First-principles data

hexagonal ordered Si<sub>0.5</sub>Ge<sub>0.5</sub> (space group P-6m2) / DFT-PBEsol (remark: doubtful: the gap is so narrow that the bands may be inverted) / m<sub>h</sub>* (harmonic average over directions) 0.171 mₑ
rock-salt LiCl (space group Fm-3m) / DFT (r2SCAN) (remark: doubtful) / m<sub>h</sub>* (harmonic average over directions) 1.170 mₑ
zinc-blende BeSe (space group F-43m) / DFT (r2SCAN) / m<sub>h</sub>* (harmonic average over directions) 0.369 mₑ
rhombohedral Ag1 C1 N1 O1 (space group R3m), cell parameters taken from NaNCO / GLLB-SC / m<sub>h</sub>* (harmonic average over directions) 1.147 mₑ